Crystal, Symmetry, Case, Functional, Result
HfOTe, "P3m1, trigonal", "N-on-O substitution (N_O), doped with 16.7% nitrogen", r2SCAN meta-GGA, unit-cell edge length a 3.526 Å; unit cell dimension c 5.850 Å; mean dopant–neighbour distance over the 3 closest atoms 2.088 Å; atomic volume change ΔΩ/Ω0 1.676 %
Cd6SSe5, "Cm, monoclinic", "Br-on-Se substitution (Br_Se) (site 4 of 5), substituted fraction x = 1/15", DFT (PBE), unit-cell edge length a 16.21 Å; b 4.377 Å; unit cell dimension c 10.44 Å; mean dopant–neighbour distance over the 4 closest atoms 2.953 Å; atomic volume change ΔΩ/Ω0 1.861 %
ZrReSi, "P31m, trigonal", -, r2SCAN meta-GGA, unit-cell edge length a 6.972 Å; unit cell dimension c 3.423 Å
Ag3Al4, I4/mmm, -, DFT (PBEsol), unit-cell edge length a 2.848 Å; unit cell dimension c 28.11 Å
ordered W0.5Mo0.5S2, "P-6m2, hexagonal", "vanadium-on-W substitution, substituted fraction x = 1/4", r²SCAN+D3(BJ), unit-cell edge length a 3.176 Å; unit cell dimension c 12.17 Å; mean dopant–neighbour distance over the 6 closest atoms 2.353 Å; atomic volume change ΔΩ/Ω0 -1.119 %
HfSnSiGeO8, Imm2, -, DFT (PBEsol), unit-cell edge length a 6.412 Å; b 6.516 Å; unit cell dimension c 5.997 Å
WCo3, Pm-3m, -, DFT (PBE), unit-cell edge length a 3.592 Å; mass per unit volume 12.93 g/cm^3; nearest-neighbor distance averaged over all atoms 2.540 Å; separation of the closest pair of atoms 2.540 Å
TaWN2, "P3m1, trigonal", -, DFT (PBEsol), unit-cell edge length a 3.029 Å; unit cell dimension c 6.145 Å; mass per unit volume 13.36 g/cm^3; nearest-neighbor distance averaged over all atoms 1.960 Å; separation of the closest pair of atoms 1.947 Å